Computed values

La₁₄YSn [#123] by r2SCAN => mean Bader charge (La) 0.10 e, mean Bader charge (Y) 0.35 e, mean Bader charge (Sn) -1.79 e
Lu₃TaO₇ [#20] by HSE06 => calculated least direct gap 5.19 eV, calculated band gap with spin-orbit coupling 5.00 eV, calculated least direct gap with spin-orbit coupling 5.14 eV
SrAu₂Zn₅ [#71] by r2SCAN => states at the Fermi level 0.38 per eV per atom
TiGaSb [P4/nmm] by r2SCAN => states at the Fermi level per eV per atom of its element (Ti 3d) 1.39, states at the Fermi level per eV per atom of its element (Ga 4s) 0.030, states at the Fermi level per eV per atom of its element (Ga 4p) 0.40, states at the Fermi level per eV per atom of its element (Sb 5s) 0.011, states at the Fermi level per eV per atom of its element (Sb 5p) 0.23